According to r2SCAN, Cu₆MnTaSe₈ (F-43m) has a formation energy of -0.48 eV per atom.
According to r2SCAN, Na₂ZrSi₄O₁₁ (C2/c) has an electron effective mass of 0.66 electron masses.
At the r2SCAN shifted to the HSE06 gap level, Rb₃Ca₂BiO₆ (C2/m) shows a refractive index at 589 nm (perpendicular to the ab plane) of 1.90, a refractive index at 589 nm (along a) of 1.96 and a refractive index at 589 nm (along b) of 1.97.
According to r2SCAN, Zr₂PdCu₃Al₂ (P3m1) has an electrons per atom (filled shells, Zr 4d) of 3.1, a band centre from the Fermi level (filled shells, Zr 4d) of -2.35 eV, an electrons per atom (filled shells, Pd 4d) of 9.2, a band centre from the Fermi level (filled shells, Pd 4d) of -4.03 eV, an electrons per atom (filled shells, Cu 3d) of 9.7 and a band centre from the Fermi level (filled shells, Cu 3d) of -3.62 eV.
At the r2SCAN shifted to the HSE06 gap level, SnO(SO₄) (C2/c) shows an onset of direct absorption at 1 per μm of 5.40 eV, a theoretical onset above band gap of 0.46 eV, an onset of direct absorption at 10 per μm of 6.31 eV, a direct absorption at 589 nm of 0.00 per μm and an efficiency of an ideal solar cell 0.5 μm thick by direct absorption of 0.0 %.
At the r2SCAN level, ScZrIrZn (F-43m) shows a mean Bader basin volume (Sc) of 10.4 Å³, a mean Bader basin volume (Zr) of 14.2 Å³, a mean Bader basin volume (Ir) of 28.8 Å³ and a mean Bader basin volume (Zn) of 17.6 Å³.
According to r2SCAN, ZrPd₅Al (P4/mmm) has a states at the Fermi level per eV per atom of its element (Zr 4d) of 0.29, a states at the Fermi level per eV per atom of its element (Pd 4d) of 0.049 and a states at the Fermi level per eV per atom of its element (Al 3p) of 0.15.
According to r2SCAN, Rb₂GdInO₄ (P-3m1) has a quadrupole coupling size (Gd) of 426 MHz, a highest NQR line (Gd) of 213 MHz, a field gradient Vzz (In) of 8.26 ×10²¹ V/m², a field gradient's asymmetry (In) of 0.00, a quadrupole coupling size (In) of 154 MHz and a highest NQR line (In) of 25.7 MHz.
According to r2SCAN, ScMg₂Pd₃ (Cmmm) has a mean Bader basin volume (Sc) of 10.4 Å³, a mean Bader basin volume (Mg) of 5.7 Å³ and a mean Bader basin volume (Pd) of 25.7 Å³.
At the r2SCAN level, Zr2BeAs (P21/m) shows a nearest neighbours (Be–As) of 2.31 Å and a nearest neighbours (Zr–Be) of 2.68 Å.
At the HSE06 level, C₁₆H₁₂I₂N₄ (P2₁/c) shows a theoretical least direct gap of 2.23 eV, a theoretical band gap with spin-orbit coupling of 2.16 eV and a theoretical least direct gap with spin-orbit coupling of 2.18 eV.
At the r2SCAN level, Sc₃Pd₄Al (I4/mmm) shows a width of hyperbolic range of 0.00 eV and a mean interband ε2 from 800 to 2500 nm of 31.